Calculated properties

| Compound | Symmetry | Case | Method | Remark | Result |
|---|---|---|---|---|---|
| gaseous S(NHMe)(NEtMe) | - | name: (ethylmethylamido)(methylamido)sulfur | ωB97M-V without VV10//ωB97X-D3(BJ) | - | dipole moment 2.49 D |
| amorphous oxide of Ga and Zn in the atomic ratio 2:1 | - | O atom (bonded to 3 Ga; 3.36 Å from the defect) at interstitial H (charge +1; as a hydroxyl; nearest metals Ga at 2.5 Å, Ga at 2.6 Å, Ga at 2.7 Å, Zn at 2.9 Å and Ga at 2.9 Å) | LAK on r²SCAN geometries | such values missed their lab check; a learned potential made the glass; includes a lasting rearrangement of the glass | ¹⁷O quadrupole coupling C_Q (eQV_zz/h) 4.62 MHz |
| B3 AlSb | - | point defect K(Al) | HSE06 | this charge state isn't settled | d_NN(K–Sb) at q = +1 3.15 Å; off-center distance of the K dopant, charge state +1 1.43 Å |
| H-capped (001) face of silicon with 2×1 periodicity | - | band of the Ge-B stretch of BH2 bonded to two Ge (the lower in wavenumber of 2 such; one mode per cell) at the reacting site after the step BH3(g) + H* → BH2* + H2(g) (at a surface Ge atom next to Ge), computational cell 2.4 nm² in area | rev-vdW-DF2 | the product may have lower forms | average length of the bonds undergoing the stretching vibration 2.206 Å |
| clean (0001) surface of ruthenium | - | band of the C-H stretch of CH3 bonded to C (the 2nd highest in wavenumber of 3 such; one mode per cell) at the reacting site after the step Cu(acac)2 → Cu(acac)* + acac*, computational cell 1.0 nm² in area | r²SCAN+rVV10 | not checked against measurements; the product may have lower forms | IR intensity per cell with the field normal to the surface 1.1 km/mol |
| gaseous HfCl4(C2H4) | - | name: tetrachloro(ethylene)hafnium | binary-encounter-Bethe (BEB) theory on G0W0 levels//ωB97X-D3(BJ) | not checked against measurements | total ionisation cross section σ_ion for 100 eV electrons 22.0 Å²; total ionisation cross section σ_ion for 200 eV electrons 17.0 Å²; total ionisation cross section σ_ion for 500 eV electrons 9.80 Å²; total ionisation cross section σ_ion for 1000 eV electrons 5.89 Å² |
| 4H-SiC | P6_3mc | point defect Fe(Si), hexagonal Si position in the 4H lattice, charge q = +2, 2 unpaired e⁻ | r2SCAN | - | d_Fe–C (4 nearest C) 1.89 Å; radial force constant k_r between Fe and each of its 4 nearest C neighbours 9.1 eV/Å² |
| h-BN | P63/mmc | Al on B's site next to O on N's site, at the measured lattice, charge 0, spin 1/2, about Cs symmetry, nucleus: B with 3 N at 1.44 to 1.45 Å, 2.56 Å from the atom with the most spin, mean of 2 alike | PBEsol on HSE06 geometries | - | isotropic ¹¹B hyperfine coupling constant -0.28 MHz; A_dip(¹¹B) (A∥ = A_iso + 2A_dip) -1.26 MHz; C_Q(¹¹B) 3.35 MHz; N↑ − N↓ in the atom's Voronoi cell 0.024 electrons |
| reaction Co(CH3C(CH2)CH3)(tmeda)Cl* → Co(tmeda)Cl* + CH3C(CH2)CH3* on Al/Co-terminated CoAl(110) | - | tmeda: tetramethylethylenediamine | r²SCAN+rVV10//rev-vdW-DF2 | the same calculation in rev-vdW-DF2 missed its lab check; a bond is so stretched that an adsorbate may be little more than its pieces; the energy of spin polarization is rev-vdW-DF2's; may be too high, as its change with spin is borrowed; the slab's lower magnetic state isn't used | activation energy from the adsorbed reactant 1.00 eV |
| gas-phase reaction e + SbCl2(NiPr2) → SbCl2 + NiPr2⁺ + 2e with rearrangement of the cation | - | - | ωB97M-V//ωB97X-D3(BJ) | not checked against measurements | thermodynamic threshold (T = 0 K) 6.99 eV |
| clean Si(001)-(2×1) with a top layer of As | - | neutral Al atom on Si's site, slab model with a 2.36 nm² lateral cell | RPBE//r²SCAN+rVV10 | r2SCAN+rVV10 missed its lab check | segregation energy to the 2nd atomic layer from the 9th (negative = energetically favored) -0.56 eV; segregation energy from layer 9 to layer 3 (between dimer rows), negative if favorable -0.31 eV; energy change on moving the atom from the ninth to the fourth layer, between dimer rows -0.16 eV; ΔE(9→4) under a dimer row, negative when favorable 0.19 eV; layer-9-to-layer-6 segregation energy, negative values favour segregation -0.02 eV |
| interstitial W atom in organosilicate glass (SiCOH) with 25% CH2 bridges | - | +1 charge state, Fermi level at the middle of the gap, averaged over supercells using the most stable site in each | r²SCAN+rVV10 on r²SCAN geometries | not checked against measurements; the glass is a bond-switching model | E_sol (ref. bulk W) 5.62 eV; E_sol vs. isolated W atom -2.74 eV |